zinc blende GaAs, nearest-neighbor H_i–S_As pair, charge +1, spin 1/2, about C3v symmetry, nucleus: As with 4 Ga at 2.44 to 2.45 Å, 8.52 Å from the atom with the most spin, mean of 3 alike; DD-PBE0 on HSE06 geometries (remark: this charge is never the stable one; rough, as it's sensitive to the k-mesh); ⁷⁵As NQCC: -5.34 MHz
bare Ru(0001), one impact of a neutral 5 eV Cl atom, incident along the normal, on a line that passes 0.77 Å from Ru at the top and 1.30 Å from Ru 2.0 Å below the top, slab at 0 K, depths below the host's highest atom, negative above it; r2SCAN molecular dynamics (remark: the total energy wasn't well conserved; one trajectory, not a mean); kinetic energy of the substrate at t = 1.3 fs: 0.00 eV; kinetic energy of the substrate at t = 11.3 fs: 0.01 eV; kinetic energy of the substrate at t = 20.7 fs: 0.01 eV; kinetic energy of the substrate at t = 31.6 fs: 0.82 eV; kinetic energy of the substrate at t = 33.6 fs: 1.49 eV; kinetic energy of the substrate at t = 48.2 fs: 2.77 eV
TiO2 glass, reaction Ti-O + CH3OH → Ti-OCH3 + H-O of one molecule with one Ti-O bond, single reaction site picked for a low TS: breaking bond 2.08 Å, first shell of attacked Ti 5 O, first shell of leaving O 2 Ti, angle at leaving atom 143°; PBE0-D3(BJ) on r2SCAN+rVV10 geometries (remark: a learned potential made the glass); computed HOMO–LUMO gap at Γ of the initial molecule-free cell: 4.97 eV; computed Γ-point band gap of the supercell in the pre-reaction complex: 4.93 eV
hydroxylated β-Ga2O3(010) at a terminal OH coverage of 5.8 nm⁻² and a bridging OH coverage of 5.8 nm⁻², surface Ga atom (bonded to 5 O, and to Cl of the adsorbate; 1.7 Å below the adsorbate-free surface's top heavy atom) beside reacted HCl (split into Cl (on Ga) and H (on O)), at a coverage of 0.73/nm²; r2SCAN+rVV10 (remark: other products may be lower); smallest bond length d(Ga–O): 1.91 Å; largest bonded Ga–O distance: 2.12 Å; r(Ga_surf–Cl_ads): 2.45 Å
gas-phase ligand exchange Rh(EtCp)(chd) + Al(CH3)3 → Rh(CH3)(chd) + Al(EtCp)(CH3)2, chd: 1,3-cyclohexadiene; transition-state theory with Eckart tunneling on ωB97M-V//ωB97X-D3(BJ) (remark: not checked against measurements; in ωB97M-V at 300 °C it's limited by the products' separation, so only an upper bound); log10(k_∞/k_coll) at 100 °C: -24.7; log10(k_∞/k_coll) at 200 °C: -19.1; log10(k_∞/k_coll) at 300 °C: -15.5; log10(k_∞/k_coll) at 400 °C: -12.9
amorphous In-Ga-O with In:Ga = 1:5, Ga atom (bonded to 5 O; 4.00 Å from the defect) at an O vacancy with one H 3.2 Å away (charge -1; as H on metal; the missing O was bonded to 3 Ga; the metals nearest to the vacant site are Ga at 1.6 Å, In at 1.8 Å, Ga at 2.1 Å, Ga at 3.1 Å and Ga at 3.4 Å); DFT (r2SCAN) (remark: such values missed their lab check; a learned potential made the glass; metals trap two of the electrons, and in HSE06 such forms are almost never as stable as charge +1; the sign means little, as η is near 1); ⁷¹Ga quadrupolar coupling constant C_Q: -12.3 MHz; quadrupolar asymmetry: 0.94
hydroxylated α-cristobalite SiO2(101) (single silanols, 4.9 OH/nm²), band of the bend of OH bonded to Hf and Zr (one mode per cell) at the reacting site after the step Zr-O-H* + Hf(NMe2)4 → Zr-O-Hf(NMe2)3* + HNMe2 (earlier: ZrCl4 binds at O-H and loses Cl as HCl, then H2O replaces the grafted group's Cl with OH, releasing HCl (three times)), 1.6 nm² supercell; r2SCAN+rVV10 (remark: the product may have lower forms); relative weight of the specified vibration in the band: 71 %
antiparallel bilayer of H-WTe2 on GaS in AbbA CbC stacking, bottom-up stacking notation, uppercase anions, strained into a commensurate 1×1 cell; r2SCAN+rVV10 (remark: not checked against measurements); total energy minus that of the AbbA BaB structure: 15.34 meV per unit cell; perpendicular distance between facing atomic planes of neighbouring layers: 3.466 Å; potential step (top vacuum minus bottom vacuum): -22.7 mV; interlayer shear phonon frequency with the layers treated as rigid: 11.6 1/cm; layer-breathing mode (LBM) frequency for rigid layers: 24.0 1/cm; 2D electron density lost by the bottom layer to the top layer: 0.02 ×10¹² cm⁻²
RuAl (space group Pm-3m, cubic), phosphorus atoms randomly occupying aluminum lattice sites, concentration 12% on the aluminum sublattice, 6.1 per 100 sites overall; DFT (PBEsol); N(E_F): 0.70 states/(eV atom)
FeSi-type RuSi (space group P213), interstitial Ar; DD-RSH-CAM; nearest-neighbor Ar-Ru distance (charge state +2): 2.16 Å; nearest-neighbor Ar-Ru distance (charge state +1): 2.17 Å; nearest-neighbor Ar-Ru distance (charge state 0): 2.15 Å
oxygen vacancy (V_O) in the vicinity of the β-Ga2O3(-201)/amorphous SiO2 interface, 0.9 Å into the β-Ga2O3 from interface 2, at a site bonded to 3 Ga, Fermi level at the VBM of β-Ga2O3, against O2 molecules; DFT (r2SCAN) (remark: one site in one model; not checked against measurements); E_form(q = +1): 3.23 eV; E_form(q = 0): 4.29 eV
monoclinic ZrO2, nearest-neighbor Ti_Zr–N_O pair, charge 0, spin 1/2, on the O site with 3 Zr at a mean 2.09 Å, about C1 symmetry, nucleus: Ti with 6 O at 1.86 to 2.35 Å and 1 N at 1.96 Å, part of the defect, 1.96 Å from the atom with the most spin; PBEsol on HSE06 geometries (remark: transition-metal guests' couplings missed their lab check; this charge is never the stable one; the orbital term is left out, and may be large); dipolar hyperfine constant T for ⁴⁷Ti (A∥ = a_iso + 2T): -0.36 MHz